Crystal & System & Method & Remark & Isotropic hyperfine interaction with the ²⁹Si nucleus [MHz] & ²⁹Si anisotropic hyperfine parameter b (with A∥ = a + 2b) [MHz] \\
\hline
4H-CSi & defect pair of Cl on the C site and Ti on the Si site, 4H polytype, charge -1, spin 1, on the quasi-cubic site of C and the quasi-cubic site of Si, about Cs symmetry, nucleus: Si with 3 C at 1.82 to 1.84 Å and 1 Cl at 2.22 Å, 3.8 Å from the atom with the most spin, mean of 2 alike & DD-PBE0 on HSE06 geometries & the isotropic part lacks core polarization & -18.9 & -1.84 \\